Relaxed structures from a DFT study of these cases:
- MoCl5 adsorbed on a full inhibitor layer of FC6H4NH2 (bound by FC6H4NH2 → C6H5NF* + ½ H2; 2.6 per nm²) on bare Mo(110)
- the reaction MoCl5 → MoCl4* + Cl* at a full inhibitor layer of FC6H4NH2 (bound by FC6H4NH2 → C6H5NF* + ½ H2; 2.6 per nm²) on bare Mo(110)
- MoCl5 adsorbed on a full inhibitor layer of FC6H4NH2 (bound by FC6H4NH2 → C6H5NF* + ½ H2; 2.6 per nm²), less one molecule per cell, on bare Mo(110)
- the reaction MoCl5 → MoCl4* + Cl* at a full inhibitor layer of FC6H4NH2 (bound by FC6H4NH2 → C6H5NF* + ½ H2; 2.6 per nm²), less one molecule per cell, on bare Mo(110)

They can include metastable forms and reference structures, such as a clean host or a free molecule. Learned potentials proposed many of the starting structures, and made any amorphous part.

A slab (C18Cl5F3H15Mo89N3, net moment 0.9 μB), relaxed in r2SCAN+rVV10 with the first 44 atoms held:
133
Lattice="12.9631 0 0 -6.1003 11.8623 0 0 0 22.5" pbc="T T F"
Mo 6.482 0 6
Mo 9.15 0.539 6
Mo 11.819 1.078 6
Mo 1.525 1.618 6
Mo 4.194 2.157 6
Mo 6.863 2.696 6
Mo 9.532 3.235 6
Mo -0.762 3.774 6
Mo 1.906 4.314 6
Mo 4.575 4.853 6
Mo 7.244 5.392 6
Mo -3.05 5.931 6
Mo -0.381 6.47 6
Mo 2.288 7.01 6
Mo 4.957 7.549 6
Mo 7.625 8.088 6
Mo -2.669 8.627 6
Mo 0 9.166 6
Mo 2.669 9.706 6
Mo 5.338 10.245 6
Mo -4.957 10.784 6
Mo -2.288 11.323 6
Mo 0 0 8.223
Mo 2.669 0.539 8.223
Mo 5.338 1.078 8.223
Mo 8.007 1.618 8.223
Mo 10.676 2.157 8.223
Mo 0.381 2.696 8.223
Mo 3.05 3.235 8.223
Mo 5.719 3.774 8.223
Mo 8.388 4.314 8.223
Mo -1.906 4.853 8.223
Mo 0.763 5.392 8.223
Mo 3.431 5.931 8.223
Mo 6.1 6.47 8.223
Mo 8.769 7.01 8.223
Mo -1.525 7.549 8.223
Mo 1.144 8.088 8.223
Mo 3.813 8.627 8.223
Mo 6.482 9.166 8.223
Mo -3.813 9.706 8.223
Mo -1.144 10.245 8.223
Mo 1.525 10.784 8.223
Mo 4.194 11.323 8.223
Mo 4.175 2.163 10.396
Mo 6.868 2.669 10.426
Mo 9.548 3.229 10.443
Mo 1.878 4.334 10.447
Mo -0.413 6.466 10.437
Mo 2.26 7.043 10.414
Mo 7.601 8.069 10.433
Mo 0.014 9.172 10.449
Mo -4.943 10.761 10.418
Mo 9.156 0.553 10.452
Mo 11.843 1.106 10.516
Mo 1.529 1.626 10.492
Mo -0.767 3.77 10.479
Mo 4.586 4.85 10.458
Mo 7.227 5.394 10.46
Mo 9.89 5.912 10.463
Mo 4.943 7.541 10.497
Mo -2.652 8.642 10.463
Mo 2.7 9.715 10.456
Mo 5.371 10.243 10.47
Mo -2.286 11.333 10.461
Mo 0.397 11.845 10.49
Mo 5.697 3.764 12.545
Mo 8.72 7.014 12.536
Mo 1.146 8.121 12.514
Mo -3.758 9.698 12.534
Mo 2.71 0.484 12.615
Mo 5.263 1.147 12.641
Mo 8.417 4.243 12.625
Mo 0.748 5.371 12.625
Mo 3.333 6.064 12.632
Mo -1.507 7.589 12.582
Mo 3.84 8.66 12.634
Mo 4.139 11.345 12.605
Mo 8.023 1.659 12.655
Mo 10.787 2.102 12.686
Mo 3.08 3.273 12.672
Mo -1.943 4.874 12.687
Mo 6.42 9.191 12.674
Mo 1.496 10.849 12.66
Mo -5.946 11.791 12.678
Mo 0.508 2.812 12.836
Mo 6.127 6.398 12.846
Mo -1.095 10.149 12.805
N 7.741 0.365 14.33
N 5.472 4.836 14.314
N -0.836 2.294 14.405
C 4.072 4.769 14.513
C 11.93 0.918 14.625
C 1.911 5.904 14.601
Cl -3.178 7.9 14.615
C 0.331 11.849 14.607
C 4.039 0.497 14.653
C 5.23 9.983 14.685
C 6.63 10.45 14.704
C 10.56 0.495 14.758
C 5.42 0.983 14.782
C 2.053 3.376 14.799
C 3.479 3.5 14.822
C 1.241 4.591 14.776
Mo 8.764 5.69 14.811
C 3.362 6.012 14.756
C 4.176 10.966 14.82
C 0.041 0.014 14.856
C 0.12 10.449 14.859
C -2.247 10.929 14.891
Cl 8.137 3.321 14.983
H 8.371 0.229 15.11
Cl -1.973 5.014 15.133
H 1.343 6.712 15.066
Cl 6.827 7.162 15.092
C -1.203 10.025 15.137
H 3.273 1.087 15.155
H 9.879 1.225 15.183
H -1.1 2.915 15.17
H 6.029 4.696 15.156
H 0.951 9.836 15.19
H 7.342 9.789 15.186
H 4.093 2.77 15.32
H 3.306 10.592 15.343
H 0.923 0.34 15.387
H 5.688 1.856 15.367
H 1.62 2.557 15.366
H 3.818 6.775 15.377
F -3.447 10.624 15.476
F 4.915 8.93 15.558
H -1.391 9.097 15.648
F 0.428 4.604 15.905
Cl 8.62 5.728 17.238

A slab (C18Cl5F3H15Mo89N3, net moment 1.1 μB), relaxed in r2SCAN+rVV10 with the first 44 atoms held:
133
Lattice="12.9631 0 0 -6.1003 11.8623 0 0 0 22.5" pbc="T T F"
Mo 6.482 0 6
Mo 9.15 0.539 6
Mo 11.819 1.078 6
Mo 1.525 1.618 6
Mo 4.194 2.157 6
Mo 6.863 2.696 6
Mo 9.532 3.235 6
Mo -0.762 3.774 6
Mo 1.906 4.314 6
Mo 4.575 4.853 6
Mo 7.244 5.392 6
Mo -3.05 5.931 6
Mo -0.381 6.47 6
Mo 2.288 7.01 6
Mo 4.957 7.549 6
Mo 7.625 8.088 6
Mo -2.669 8.627 6
Mo 0 9.166 6
Mo 2.669 9.706 6
Mo 5.338 10.245 6
Mo -4.957 10.784 6
Mo -2.288 11.323 6
Mo 0 0 8.223
Mo 2.669 0.539 8.223
Mo 5.338 1.078 8.223
Mo 8.007 1.618 8.223
Mo 10.676 2.157 8.223
Mo 0.381 2.696 8.223
Mo 3.05 3.235 8.223
Mo 5.719 3.774 8.223
Mo 8.388 4.314 8.223
Mo -1.906 4.853 8.223
Mo 0.763 5.392 8.223
Mo 3.431 5.931 8.223
Mo 6.1 6.47 8.223
Mo 8.769 7.01 8.223
Mo -1.525 7.549 8.223
Mo 1.144 8.088 8.223
Mo 3.813 8.627 8.223
Mo 6.482 9.166 8.223
Mo -3.813 9.706 8.223
Mo -1.144 10.245 8.223
Mo 1.525 10.784 8.223
Mo 4.194 11.323 8.223
Mo 9.155 0.541 10.432
Mo 4.181 2.167 10.42
Mo 1.878 4.311 10.447
Mo -0.403 6.47 10.422
Mo 2.271 7.047 10.417
Mo 7.64 8.081 10.432
Mo 0.012 9.162 10.421
Mo 2.711 9.714 10.436
Mo -4.938 10.749 10.43
Mo 0.406 11.854 10.447
Mo 11.826 1.111 10.47
Mo 1.512 1.628 10.482
Mo 6.855 2.679 10.508
Mo 9.503 3.229 10.468
Mo -0.768 3.765 10.469
Mo 4.568 4.847 10.456
Mo 7.213 5.381 10.506
Mo 9.9 5.906 10.485
Mo 4.955 7.55 10.469
Mo -2.678 8.618 10.466
Mo 5.369 10.237 10.451
Mo -2.308 11.321 10.451
Mo -1.457 7.513 12.539
Mo 1.202 8.115 12.513
Mo 2.7 0.429 12.645
Mo 5.204 1.078 12.65
Mo 10.705 2.175 12.625
Mo 3.061 3.243 12.623
Mo 0.778 5.339 12.583
Mo 3.364 6.045 12.563
Mo 8.637 7.034 12.648
Mo 6.427 9.202 12.608
Mo -1.039 10.153 12.621
Mo 1.516 10.775 12.575
Mo 4.195 11.422 12.607
Mo -6.002 11.806 12.641
Mo 7.986 1.556 12.733
Mo 8.446 4.34 12.747
Mo -1.961 4.891 12.662
Mo 6.069 6.488 12.672
Mo 3.873 8.718 12.682
Mo -3.707 9.717 12.718
Mo 0.411 2.748 12.818
Mo 5.682 3.77 12.753
N 5.39 5.249 14.318
N -1.064 2.138 14.375
N 1.403 11.861 14.351
C 0.024 11.577 14.54
C 3.817 0.552 14.618
C 11.704 0.741 14.558
Cl 7.428 3.081 14.569
C 4.016 5.037 14.609
C 5.31 9.709 14.634
C 6.64 10.37 14.622
C 1.732 5.921 14.679
C -2.805 11.008 14.669
C 10.412 0.153 14.832
C 5.239 0.823 14.786
C 2.122 3.425 14.784
C 3.544 3.682 14.783
C 1.203 4.559 14.766
C 3.166 6.161 14.775
Cl -1.477 6.357 14.761
C -1.801 9.947 14.824
C -0.417 10.236 14.826
C 4.16 10.597 14.82
C 6.772 11.807 14.78
Cl 8.683 7.945 14.926
Mo 9.224 5.593 15.002
H 6.011 5.228 15.138
H 9.65 0.811 15.229
H 3.169 1.222 15.176
H -1.368 2.736 15.154
H 1.096 6.667 15.152
H 3.562 7.063 15.229
H 0.3 9.497 15.169
H 7.387 9.811 15.165
H 1.969 11.702 15.178
H 4.216 2.99 15.274
H -2.14 9.035 15.292
H 3.286 10.147 15.279
H 0.708 0.352 15.381
H 1.758 2.574 15.353
H 5.587 1.597 15.461
F 5.265 8.634 15.545
F 0.209 4.395 15.715
F -3.732 10.898 15.738
Cl 10.135 3.824 16.313
Cl 7.478 5.595 16.62

A slab (C18Cl5F3H15Mo89N3, net moment 0.9 μB), relaxed in r2SCAN+rVV10 with the first 44 atoms held:
133
Lattice="12.9631 0 0 -6.1003 11.8623 0 0 0 22.5" pbc="T T F"
Mo 6.482 0 6
Mo 9.15 0.539 6
Mo 11.819 1.078 6
Mo 1.525 1.618 6
Mo 4.194 2.157 6
Mo 6.863 2.696 6
Mo 9.532 3.235 6
Mo -0.762 3.774 6
Mo 1.906 4.314 6
Mo 4.575 4.853 6
Mo 7.244 5.392 6
Mo -3.05 5.931 6
Mo -0.381 6.47 6
Mo 2.288 7.01 6
Mo 4.957 7.549 6
Mo 7.625 8.088 6
Mo -2.669 8.627 6
Mo 0 9.166 6
Mo 2.669 9.706 6
Mo 5.338 10.245 6
Mo -4.957 10.784 6
Mo -2.288 11.323 6
Mo 0 0 8.223
Mo 2.669 0.539 8.223
Mo 5.338 1.078 8.223
Mo 8.007 1.618 8.223
Mo 10.676 2.157 8.223
Mo 0.381 2.696 8.223
Mo 3.05 3.235 8.223
Mo 5.719 3.774 8.223
Mo 8.388 4.314 8.223
Mo -1.906 4.853 8.223
Mo 0.763 5.392 8.223
Mo 3.431 5.931 8.223
Mo 6.1 6.47 8.223
Mo 8.769 7.01 8.223
Mo -1.525 7.549 8.223
Mo 1.144 8.088 8.223
Mo 3.813 8.627 8.223
Mo 6.482 9.166 8.223
Mo -3.813 9.706 8.223
Mo -1.144 10.245 8.223
Mo 1.525 10.784 8.223
Mo 4.194 11.323 8.223
Mo 9.149 0.546 10.448
Mo 4.167 2.165 10.397
Mo 6.866 2.668 10.429
Mo 9.544 3.232 10.438
Mo 1.892 4.333 10.431
Mo 4.589 4.844 10.444
Mo 2.256 7.045 10.415
Mo 7.61 8.064 10.441
Mo -4.938 10.755 10.416
Mo 11.832 1.098 10.484
Mo 1.524 1.629 10.488
Mo -0.753 3.781 10.483
Mo 7.231 5.394 10.466
Mo 9.897 5.919 10.47
Mo -0.399 6.465 10.45
Mo 4.95 7.542 10.486
Mo -2.644 8.644 10.469
Mo 0.012 9.175 10.452
Mo 2.695 9.717 10.465
Mo 5.368 10.232 10.464
Mo -2.285 11.34 10.463
Mo 0.393 11.845 10.5
Mo 5.664 3.767 12.545
Mo 1.168 8.099 12.546
Mo -3.753 9.709 12.528
Mo 2.704 0.511 12.624
Mo 10.752 2.117 12.64
Mo 8.418 4.243 12.621
Mo 3.401 6.084 12.55
Mo 8.737 7.009 12.554
Mo -1.507 7.581 12.606
Mo 4.161 11.375 12.595
Mo 5.223 1.181 12.658
Mo 8.014 1.661 12.661
Mo 0.46 2.728 12.708
Mo 3.014 3.334 12.712
Mo -1.926 4.871 12.715
Mo 0.728 5.397 12.689
Mo 3.883 8.701 12.655
Mo 6.426 9.188 12.665
Mo 1.486 10.849 12.666
Mo -5.964 11.777 12.652
Mo -1.084 10.161 12.812
Mo 6.151 6.388 12.855
N 7.704 0.366 14.331
N -0.865 2.221 14.339
N 5.433 4.821 14.322
C 4.03 4.893 14.512
C 2.032 6.344 14.5
C 6.384 0.025 14.624
C 11.897 0.849 14.589
C 3.991 0.549 14.665
C 3.483 6.238 14.662
Cl -3.112 7.816 14.652
C 5.235 9.9 14.683
C 6.633 10.405 14.669
C 10.542 0.407 14.78
C 5.375 1.03 14.799
C 1.825 3.849 14.783
C 1.196 5.179 14.811
Mo 8.796 5.621 14.826
C 4.166 10.882 14.823
C -6.072 11.833 14.824
C 3.261 3.724 14.854
H 1.602 7.283 14.884
C 0.065 10.493 14.89
C -2.299 10.97 14.857
Cl 8.108 3.271 14.958
H 8.333 0.229 15.113
H -1.136 2.85 15.094
Cl 6.883 7.11 15.11
C -1.257 10.068 15.137
H 3.23 1.14 15.175
H 9.856 1.146 15.18
H 5.978 4.665 15.17
Cl -1.964 4.868 15.16
H 4.035 6.972 15.238
H 7.351 9.755 15.157
H 0.893 9.883 15.233
H 1.249 3.092 15.308
H 3.286 10.503 15.327
H 0.892 0.325 15.368
H 5.625 1.919 15.367
H 3.737 2.927 15.41
F -3.507 10.638 15.42
F 4.992 8.908 15.654
H -1.459 9.148 15.657
F 0.463 5.39 15.968
Cl 8.624 5.606 17.252

A slab (C18F3H15Mo88N3), relaxed in r2SCAN+rVV10 with the first 44 atoms held:
127
Lattice="12.9631 0 0 -6.1003 11.8623 0 0 0 22.5" pbc="T T F"
Mo 6.482 0 6
Mo 9.15 0.539 6
Mo 11.819 1.078 6
Mo 1.525 1.618 6
Mo 4.194 2.157 6
Mo 6.863 2.696 6
Mo 9.532 3.235 6
Mo -0.762 3.774 6
Mo 1.906 4.314 6
Mo 4.575 4.853 6
Mo 7.244 5.392 6
Mo -3.05 5.931 6
Mo -0.381 6.47 6
Mo 2.288 7.01 6
Mo 4.957 7.549 6
Mo 7.625 8.088 6
Mo -2.669 8.627 6
Mo 0 9.166 6
Mo 2.669 9.706 6
Mo 5.338 10.245 6
Mo -4.957 10.784 6
Mo -2.288 11.323 6
Mo 0 0 8.223
Mo 2.669 0.539 8.223
Mo 5.338 1.078 8.223
Mo 8.007 1.618 8.223
Mo 10.676 2.157 8.223
Mo 0.381 2.696 8.223
Mo 3.05 3.235 8.223
Mo 5.719 3.774 8.223
Mo 8.388 4.314 8.223
Mo -1.906 4.853 8.223
Mo 0.763 5.392 8.223
Mo 3.431 5.931 8.223
Mo 6.1 6.47 8.223
Mo 8.769 7.01 8.223
Mo -1.525 7.549 8.223
Mo 1.144 8.088 8.223
Mo 3.813 8.627 8.223
Mo 6.482 9.166 8.223
Mo -3.813 9.706 8.223
Mo -1.144 10.245 8.223
Mo 1.525 10.784 8.223
Mo 4.194 11.323 8.223
Mo 4.175 2.174 10.411
Mo 9.508 3.239 10.435
Mo 1.878 4.327 10.45
Mo -0.401 6.486 10.421
Mo 2.272 7.05 10.429
Mo 7.628 8.049 10.434
Mo 0.032 9.168 10.438
Mo -4.936 10.743 10.419
Mo 9.155 0.559 10.47
Mo 11.83 1.102 10.476
Mo 1.518 1.632 10.486
Mo 6.858 2.67 10.452
Mo -0.772 3.767 10.475
Mo 4.574 4.834 10.472
Mo 7.216 5.381 10.467
Mo 9.908 5.918 10.451
Mo 4.942 7.539 10.488
Mo -2.653 8.633 10.478
Mo 2.711 9.733 10.466
Mo 5.361 10.232 10.452
Mo -2.281 11.337 10.462
Mo 0.391 11.849 10.498
Mo 1.172 8.127 12.511
Mo 2.708 0.512 12.577
Mo 5.719 3.784 12.637
Mo 8.408 4.285 12.577
Mo -1.93 4.861 12.58
Mo 0.715 5.372 12.617
Mo 3.336 6.074 12.614
Mo 8.724 6.975 12.564
Mo -1.541 7.508 12.567
Mo 6.446 9.118 12.628
Mo -3.793 9.639 12.585
Mo 4.232 11.398 12.64
Mo -5.947 11.775 12.634
Mo 5.239 1.165 12.651
Mo 8.06 1.687 12.668
Mo 10.707 2.198 12.673
Mo 3.038 3.294 12.697
Mo 6.128 6.42 12.733
Mo 3.866 8.726 12.695
Mo -1.113 10.096 12.739
Mo 1.469 10.875 12.651
Mo 0.433 2.711 12.794
N 7.703 0.37 14.382
N -0.983 2.029 14.396
N 5.452 4.989 14.38
C 3.981 0.322 14.625
C 11.853 0.61 14.577
C 4.031 4.87 14.573
C 1.838 6.021 14.644
C 6.766 10.229 14.634
C 0.308 11.763 14.626
C 1.132 4.737 14.735
C 5.433 9.578 14.664
C -2.237 10.713 14.652
C 10.562 0.028 14.843
C 5.342 0.843 14.796
C 1.95 3.518 14.815
C 3.293 6.104 14.763
C 0.138 10.34 14.818
C 4.278 10.469 14.815
C 6.934 11.676 14.789
C 3.391 3.602 14.86
C -1.181 9.825 14.989
H 8.365 0.034 15.069
H 1.282 6.86 15.066
H 7.508 9.619 15.134
H 0.987 9.743 15.138
F -3.487 10.231 15.054
H 3.2 0.849 15.18
H -1.146 2.594 15.228
H 6.015 4.861 15.218
H 9.842 0.7 15.29
H 1.49 2.688 15.345
H 3.961 2.822 15.345
H 3.764 6.912 15.312
H 3.411 10.043 15.313
H 0.88 0.208 15.393
H 5.549 1.708 15.416
H -1.389 8.873 15.46
F 5.391 8.525 15.61
F 0.072 4.739 15.655

A slab (C18Cl5F3H15Mo89N3, net moment 1.4 μB), relaxed in r2SCAN+rVV10 with the first 44 atoms held:
133
Lattice="12.9631 0 0 -6.1003 11.8623 0 0 0 22.5" pbc="T T F"
Mo 6.482 0 6
Mo 9.15 0.539 6
Mo 11.819 1.078 6
Mo 1.525 1.618 6
Mo 4.194 2.157 6
Mo 6.863 2.696 6
Mo 9.532 3.235 6
Mo -0.762 3.774 6
Mo 1.906 4.314 6
Mo 4.575 4.853 6
Mo 7.244 5.392 6
Mo -3.05 5.931 6
Mo -0.381 6.47 6
Mo 2.288 7.01 6
Mo 4.957 7.549 6
Mo 7.625 8.088 6
Mo -2.669 8.627 6
Mo 0 9.166 6
Mo 2.669 9.706 6
Mo 5.338 10.245 6
Mo -4.957 10.784 6
Mo -2.288 11.323 6
Mo 0 0 8.223
Mo 2.669 0.539 8.223
Mo 5.338 1.078 8.223
Mo 8.007 1.618 8.223
Mo 10.676 2.157 8.223
Mo 0.381 2.696 8.223
Mo 3.05 3.235 8.223
Mo 5.719 3.774 8.223
Mo 8.388 4.314 8.223
Mo -1.906 4.853 8.223
Mo 0.763 5.392 8.223
Mo 3.431 5.931 8.223
Mo 6.1 6.47 8.223
Mo 8.769 7.01 8.223
Mo -1.525 7.549 8.223
Mo 1.144 8.088 8.223
Mo 3.813 8.627 8.223
Mo 6.482 9.166 8.223
Mo -3.813 9.706 8.223
Mo -1.144 10.245 8.223
Mo 1.525 10.784 8.223
Mo 4.194 11.323 8.223
Mo 4.181 2.165 10.398
Mo 1.877 4.329 10.444
Mo -0.405 6.476 10.417
Mo 2.273 7.048 10.407
Mo 0.018 9.161 10.43
Mo 2.703 9.722 10.438
Mo 5.361 10.263 10.44
Mo -4.954 10.747 10.426
Mo 9.153 0.557 10.457
Mo 11.84 1.115 10.506
Mo 1.524 1.626 10.474
Mo 6.854 2.671 10.457
Mo 9.534 3.228 10.477
Mo -0.762 3.762 10.47
Mo 4.579 4.838 10.464
Mo 7.215 5.391 10.47
Mo 9.908 5.909 10.451
Mo 4.961 7.566 10.499
Mo 7.629 8.066 10.457
Mo -2.666 8.635 10.467
Mo -2.29 11.32 10.455
Mo 0.392 11.846 10.488
Mo 1.179 8.131 12.502
Mo 2.689 0.517 12.569
Mo 5.688 3.775 12.607
Mo 8.414 4.255 12.644
Mo 0.784 5.367 12.572
Mo 3.326 6.07 12.624
Mo 8.723 7.008 12.603
Mo -1.508 7.539 12.599
Mo 3.832 8.678 12.628
Mo -3.752 9.709 12.568
Mo 1.51 10.809 12.629
Mo 4.17 11.367 12.582
Mo 5.242 1.116 12.651
Mo 7.983 1.609 12.73
Mo 10.766 2.155 12.732
Mo 3.094 3.267 12.666
Mo -1.959 4.897 12.664
Mo 6.067 6.4 12.695
Mo 6.429 9.203 12.749
Mo -5.959 11.793 12.661
Mo 0.504 2.815 12.834
Mo -1.093 10.087 12.778
N 7.662 0.187 14.343
N 5.448 5.015 14.32
N -0.828 2.267 14.392
C 4.053 4.835 14.549
Cl 7.275 7.588 14.465
C 3.937 0.306 14.61
C 11.908 0.896 14.62
C 1.819 5.856 14.614
C -2.305 10.697 14.639
C 0.241 11.639 14.59
C 1.199 4.508 14.726
C 5.303 9.928 14.728
C 0.043 0.029 14.845
C 10.551 0.425 14.771
C 5.32 0.779 14.781
C 2.084 3.345 14.809
C 3.51 3.527 14.827
C 3.261 6.022 14.772
Cl -1.577 6.391 14.836
C 6.663 10.468 14.765
C 4.204 10.879 14.799
Cl 7.742 3.129 14.853
Mo 9.601 4.693 14.933
C 0.035 10.244 14.889
C -1.293 9.791 15.045
F -3.583 10.218 14.973
H 8.279 0.082 15.141
H 1.213 6.628 15.087
H 3.187 0.848 15.194
H 9.849 1.125 15.21
H -1.058 2.862 15.193
H 6.039 4.964 15.15
H 0.872 9.632 15.208
H 4.145 2.794 15.3
H 7.366 9.864 15.314
H 3.324 10.489 15.294
H 0.92 0.399 15.359
H 1.683 2.509 15.373
H 3.682 6.837 15.351
H 5.557 1.583 15.47
H -1.555 8.849 15.504
F 5.07 8.881 15.637
F 0.244 4.46 15.734
Cl 8.594 6.014 16.613
Cl 10.444 3.273 16.664
